Calculated properties

| Compound | Symmetry | System | Theory | Result |
|---|---|---|---|---|
| Pb3MoO6 | No. 36 | - | DFT-HSE06 | calculated E_gap 3.80 eV |
| HgZnGeS4 | No. 82 | - | TASK | calculated offset of the lowest direct gap above the band gap from the TASK meta-GGA 0.00 eV |
| ScWOF5 | I4/m | - | r2SCAN+U | crystal density 4.50 g/cm3; E_compound − E_competing phases 23 meV atom⁻¹ |
| Li2MgSiTe4 | No. 82 | gap: HSE06, wavelength: 248, thickness: 500 | r2SCAN with independent particles and HSE06's gap | difference in optical absorption threshold between polarizations 0.09 eV; abs. coeff. (248 nm) 79.74 per μm; photovoltaic efficiency limit for an absorber thickness of 500 nm 6.0 %; IPA optical dielectric constant 5.63 |